DFT results

- InTe2Se [P2_1/m]: r2SCAN+rVV10 mean phonon frequency (In) 102 cm-1, mean phonon frequency (Te) 90 cm-1, mean phonon frequency (Se) 135 cm-1